formula & symmetry & case & theory & remark & result \\
\hline
trigonal Hf2Ta3VC6 & P3m1 & neutral C vacancy (site 2 of 6), 48-atom cell, from the pure elements & hybrid DFT (HSE06) & doubtful: it includes the strain energy of another functional's geometry & E_form 1.20 eV \\
tetragonal Ba5Sr4 & I4/mmm & - & r²SCAN+SOC & - & DOS near E_F (about ±0.2 eV) 1.294 states/eV per atom \\
MgHf2In3 & Cmmm & (100) surface, 4.2 Å film & DFT (r2SCAN) & - & electron work function 3.89 eV \\
monoclinic SrCaO4(010) slab & C2/m & 7.1 Å film & HISS & - & ionization potential (IP) 5.07 eV \\
rhombohedral Ba2Pt6GaAs(11-20) slab & R-3m & 10.0 Å film & r²SCAN+SOC & doubtful: it includes the strain energy of another functional's geometry & surface formation energy 0.96 J/m^2 \\
tetragonal Rh3Al & P4/mbm & neutral Al antisite on the Rh site (12-fold site), 32-atom cell, Al-rich & MACE-MPA-0 (machine-learned potential) & - & E_form -1.66 eV \\
rhombohedral MgHg3SeTe3(11-20) slab & R3m & 11.3 Å film & DFT (PBEsol) & - & surface formation energy 0.21 J/m^2 \\
hexagonal TbRu3B2 & P6/mmm & - & DFT (r2SCAN) & - & DOS near E_F (about ±0.4 eV) 0.856 states/eV per atom; electron spin polarization in an energy window around E_F -20.08 %; largest on-site spin moment 5.940 μ_B \\
orthorhombic magnesium telluride & Imm2 & neutral interstitial He, under +0.5% of biaxial strain in the (110) plane, 32-atom cell, Mg-rich & SevenNet-l3i5 (machine-learned potential) & - & E_form -0.01 eV \\
trigonal InAlPSb & P3m1 & - & vdW-DF3-opt1 & - & DOS near E_F (about ±0.4 eV) 0.108 states/eV per atom \\
tetragonal Sc2MnPt9 & P4/mmm & - & HSEsol & - & largest on-site spin moment 4.336 μ_B \\
Au2In2Bi & Cmc21 & (100) surface, 8.6 Å film & HISS & doubtful: it includes the strain energy of another functional's geometry & surface formation energy 0.59 J/m^2 \\
La3YNi14 & R3m & - & MACE-MPA-0 (machine-learned potential) & - & B_0 120 GPa \\
triclinic W3ReSSe7 & P1 & - & r²SCAN+rVV10 & doubtful: the cell's symmetry or starting geometry may have kept it from a lower structure & DOS near E_F (about ±0.4 eV) 0.200 states/eV per atom \\
trigonal AlGaN2 & P3m1 & neutral Al vacancy (site 1 of 2), 32-atom cell, from the pure elements & PET-OMat-S (machine-learned potential) & - & E_form 8.66 eV \\
orthorhombic strontium peroxide & Cmcm & Lu-for-Sr substitution, 1 in 12 & DFT (PBEsol) & - & total spin magnetic moment of the cell 1 μ_B; largest on-site spin moment 0.464 μ_B \\
HfTiRu6C & F-43m & - & DFT (r2SCAN) & - & E_f -0.35 eV atom⁻¹ \\
trigonal SnGe4Si7 & P3m1 & neutral Sn interstitial, 36-atom cell & hybrid DFT (HSE06) & - & calculated electronic gap between occupied and empty levels 0.000 eV \\
MgBi2O6 & P42/mnm & F substituting for O (site 1 of 2), 1 in 24 & DFT (PBEsol) & - & energy of substitution -1.90 eV \\
trigonal TiPtTe4 & P-3m1 & neutral Ti vacancy, 24-atom cell, from the pure elements & optB88-vdW & doubtful: it includes the strain energy of another functional's geometry & E_form 2.74 eV \\
trigonal Sr2AuIn6 & P-3 & neutral Sr vacancy, 27-atom cell, from the pure elements & PET-OMat-S (machine-learned potential) & - & E_form 2.12 eV \\
monoclinic HfTeSe4 & C2/m & free-standing 2D crystal, 1 layer & DFT (r2SCAN) & - & EA 4.56 eV \\
MgSiO3 post-perovskite & Cmcm & Ir substituting for Mg, 1 in 6 & DFT (LDA) & - & total spin magnetic moment of the cell 1 μ_B; largest on-site spin moment 0.697 μ_B \\
CuAgSiSSe2 & P21 & - & DFT (PBEsol) & - & enthalpy of mixing ΔH_mix from the Cmc21 end members Cu2SiSSe2 and Ag2SiSSe2 3.190 meV per atom; orientationally averaged effective hole mass (harmonic average) 0.752 mₑ \\